Simulation summary

We ran HSE03 on Hf3 S3 Se5 Sn1 [P3m1, trigonal] and found that its theoretical band gap is 0.98 eV.
When IrPdSi₂ (iridium palladium silicide) [P2₁/m, monoclinic] is calculated with DFT-PBE, the theoretical band gap is 0.00 eV.
We ran PET-MAD-S 1.6 (machine-learned potential) on Hg5SSe4 [R3m] (+1% uniaxial strain along [0001]) and found that its volume is 29.1 Å³/atom.
When TaSi (tantalum silicide) [Cmmm, orthorhombic] is calculated with DFT-PBE, the volume is 15.8 Å³/atom.
When Ba₃ZrHf₂O₉ (barium zirconium hafnium oxide) [P4/mmm, tetragonal] is calculated with SevenNet-0 (machine-learned potential), the shear modulus (Hill average) is 94.39 GPa, the Young's modulus (Hill average) is 236.4 GPa, the Poisson's ratio (Hill average) is 0.252, the longitudinal speed of sound in a polycrystal is 6.204 km/s, the transverse speed of sound in a polycrystal is 3.572 km/s and the elastic Debye temperature is 478.6 K.
When BiSbTe2 [P3m1] (-3.6% biaxial strain in the (0001) plane) is calculated with PBE+D3(BJ), the mean in-plane stress, positive in tension is -2.660 GPa.
We ran PBE+D3(BJ) on HfSSe [P3m1] (-2.4% biaxial strain in the (0001) plane) and found that its strain normal to the (0001) plane is 0.871 %.
When CoNiGe₂ (cobalt nickel germanide) [Pmc2₁, orthorhombic] (biaxially strained by -2% in the (100) plane) is calculated with DFT-PBE, the volume is 13.3 Å³/atom.